First-principles data

1. RuNbO4 (P-42_1m), (001) surface, 11.5 Å film: DFT (r2SCAN) DOS near EF (about ±0.2 eV) 0.367 states/eV per atom
2. ScCu4P2, (11-20) film, about 8 Å thick (on the ordered crystal's own axes), with Au for the outermost Cu: DFT-PBEsol DOS near EF (about ±0.2 eV) 0.263 states/eV per atom